Calculations on the reaction SiBrI3* → SiBrI2* + I* on Si-terminated ZrSi2(021) (axes c < a < b) with rev-vdW-DF2 (remark: not checked against measurements; an adsorbed state has a lower form, perhaps behind a barrier) yield a reaction energy at infinite separation of the adsorbed species of -1.75 eV.